First-principles data

CsYCdS₃ (cesium yttrium cadmium sulfide) (Cmcm, orthorhombic) | HSE06 hybrid DFT | calculated bandgap: 3.8 eV
B2SeS (P-1) | HSE06 hybrid DFT | calculated bandgap: 3.5 eV
Ca₇Ag₁₆PdTe₁₆ (calcium silver palladium telluride) (C2/m, monoclinic) | HSEsol | calculated bandgap: 0.5 eV
Ta3O6N (Pa-3) | HSE06 hybrid DFT | calculated bandgap: 4.1 eV